First-principles data

We ran r²SCAN on the (11-20) surface of MnCo [P-6m2] (7.3 Å film) and found that its magnetic moment is 2.59 μ_B/atom.
We ran MACE-MPA-0 (machine-learned potential) on Ga5N2Sb3 [C2] and found that its bulk modulus is 54 GPa.
We ran EAM (force field) on the (10-10) C14 zirconium dialuminide surface (13.7 Å film) and found that its E_surf is 1.17 J/m2.
When the (110) surface of MnNi2 [I4/mmm] (9.3 Å film) is calculated with GGA-PBE (remark: doubtful), the DOS within ~0.2 eV of EF is 1.051 states/eV per atom and the degree of spin polarisation around EF is -28.11 %.
We ran optB86b-vdW on the (0001) hexagonal Rb₃Bi surface [P6₃/mmc, hexagonal] (17.4 Å film) (remark: doubtful: it includes the strain energy of another functional's geometry) and found that its E_surf is 0.23 J/m2.
When a neutral Ni vacancy in trigonal CoPtNi [P3m1, trigonal] (27-atom cell, from the pure elements) is calculated with GGA-PBEsol, the defect formation energy is 1.72 eV.
When monoclinic Li₃AlGa₂O₆ [C2/m, monoclinic] is calculated with GGA-PBE, the average distance d_avg from Al to the 6 nearest atoms is 1.946 Å and the average distance d_avg from Ga to the 6 nearest atoms is 2.017 Å.
When the (001) tetragonal AgPdMn₂As₂ surface [P-4m2, tetragonal] (19.5 Å film) is calculated with GGA-PBE (remark: not the ground state), the magnetic moment is 1.42 μ_B/atom.
When hexagonal Na₂MgPb [P6₃/mmc, hexagonal] is calculated with SevenNet-l3i5+D3(BJ) (machine-learned potential), the formation energy from the elements is -0.13 eV/atom.
When Cd3Ga2GeO8 [Cm] is calculated with r²SCAN (remark: doubtful), the directionally averaged hole effective mass (harmonic mean) is 1.286 m₀.
We ran GGA-PBE on the (0001) D019 Mg₃Sn surface (13.0 Å film) (remark: doubtful) and found that its DOS within ~0.2 eV of EF is 0.386 states/eV per atom.
When rhombohedral CdPbSSe [R3m, rhombohedral] is calculated with GGA-PBEsol, the lattice parameter a is 4.076 Å, the unit cell dimension c is 19.92 Å, the mass per unit volume is 7.486 g/cm^3, the mean distance to the closest neighbouring atom is 2.815 Å and the min. internuclear distance is 2.732 Å.
When the (11-20) surface of Hg2PBr [R3m] (6.5 Å film) is calculated with PET-OMat-S (machine-learned potential), the E_surf is 0.04 J/m2.
We ran HSE06@PBE on the (10-11) rhombohedral GaAlO₃ surface [R-3, rhombohedral] (4.0 Å film) and found that its conduction band minimum below the vacuum level is 3.15 eV.
We ran GGA-PBEsol on LuCrO3 [Pnma] (remark: not the ground state) and found that its formation energy from the elements is -2.82 eV/atom.
When an Y substitutional on Zr (8-fold site) in tetragonal Zr₃GeO₈ [I-42m, tetragonal] (1 in 6) is calculated with GGA-PBE, the computed maximum bandgap in the neighbourhood of the Fermi energy is 4.205 eV and the computed energy gap between occupied and unoccupied states is 0.000 eV.
We ran GGA-PBE on a slab model of the (110) surface of boron phosphide (BP) (about 10 Å thick) and found that its ionization energy is 5.36 eV.
When MgZn2O3 [Ama2] is calculated with r²SCAN (remark: doubtful: it includes the strain energy of another functional's geometry), the ΔH_mix relative to MgO (Pm-3n) and ZnO (Pm-3n) is -5.184 meV/atom.
We ran GGA-PBEsol on MnNiTi2O6 [R3] (remark: not the ground state) and found that its largest atomic spin magnetic moment is 4.236 μ_B and its ΔH_mix relative to NiTiO₃ (R-3) and MnTiO₃ (R-3) is -1.706 meV/atom.
We ran GGA-PBE on F substituting for C in HfWCN [P3m1] (1 in 9) and found that its DOS within ~0.4 eV of EF is 0.336 states/eV per atom.
We ran GGA-PBE on GeBi2Te4 [R3m] and found that its computed VBM–CBM gap is 0.31 eV. When GeBi2Te4 (R-3m) is measured, the band gap is 0.2 eV (0 K).
We ran GFN1-xTB (tight binding) on As substituting for Se (site 6 of 6) in SnPt3S2Se6 [P3m1] (1 in 24) and found that its DOS within ~0.4 eV of EF is 0.264 states/eV per atom.
We ran GGA-PBE on the (001) surface of rutile MoO2 [P42/mnm] (8.0 Å film) and found that its E_surf is 1.24 J/m2.
We ran GGA-PBEsol on the (110) tetragonal Pb₂SSe surface [P4/mmm, tetragonal] (12.0 Å film) and found that its mean distance to the closest neighbouring atom is 2.813 Å, its height difference between the highest and lowest nuclei in the film is 9.077 Å and its min. internuclear distance is 2.731 Å.